{"compound": "bare Co(0001) facet", "system": "reaction CoCp2 → Co(C5H5)* + C5H5* (dissociative adsorption), 0.84 nm² cell", "method": "r²SCAN+rVV10", "remark": "the saddle covers only part of the step", "TS bond length r(Co–C), shortest of 5 bonds broken in the reaction [Å]": 2.15, "TS bond length r(Co–C), longest of 5 bonds broken in the reaction [Å]": 2.73, "lower bound on the size of the imaginary frequency along the reaction coordinate at the TS [cm⁻¹]": 88}
{"compound": "bare Al(111) facet", "system": "reaction Co(C5H5)(CO)* → Co(C5H5)* + CO* (further dissociation; following CoCp(CO)2 → Co(C5H5)(CO)* + CO*; the grafted Co is bonded to three Al of the surface), 1.10 nm² cell", "method": "r²SCAN+rVV10", "transition-state interatomic distance of the Co–C bond broken in the reaction [Å]": 2.56, "lower bound on the size of the imaginary frequency along the reaction coordinate at the TS [cm⁻¹]": 144}